{"compound": "cadmium(II) telluride (CdTe)", "system": "Pb dopant on a Cd site", "method": "HSE", "Pb–Te nearest-neighbour bond length for charge +2 [Å]": 2.88, "Pb dopant offset from the lattice site at q = +2 [Å]": 0.05, "Pb–Te nearest-neighbour bond length for charge +1 [Å]": 2.96, "Pb dopant offset from the lattice site at q = +1 [Å]": 0.02}